Simulation summary

Task: estimate the one-shot HSE06 on r2SCAN+rVV10 orbitals and geometries result for a vacuum-separated HfO2 (001) slab containing 6 cation layers and constructed from the monoclinic structure (space group P21/c) (2×1 cell, bare, doped with 2 La for Hf and 1 O vacancy per 53 Å² cell, dopants in the outermost cation layer) (remark: not checked against measurements; includes a lasting rearrangement of the host).
Answer: La solution energy with hexagonal La2O3 as reactant and monoclinic HfO2 as product -0.881 eV per La